DFT results

Y4SiPTe2 (P2/m, no. 10) | HISS | DOS within ~0.4 eV of E<sub>F</sub>: 0.237 states/eV per atom
TiFe<sub>2</sub>Co<sub>5</sub>(100) surface (I4/mmm, no. 139), 9.6-Å-thick slab | EAM (force field) | surface energy per unit area: 1.87 J m-2
Ba<sub>3</sub>Nb<sub>4</sub>O<sub>12</sub> (Im-3m, no. 229), neutral H in an interstitial position (H<sub>i</sub>), pure-element reservoirs, 38-atom supercell | DFT (r2SCAN) (remark: doubtful) | formation energy E<sub>f</sub>: 0.96 eV
Rb<sub>2</sub>AuCl (R-3m, no. 166), S substituting for Cl (SCl), 1-in-7 replacement | DFT (LDA) | M<sub>tot</sub> per cell: 1 Bohr magnetons | maximum atom-resolved spin moment: 0.692 Bohr magnetons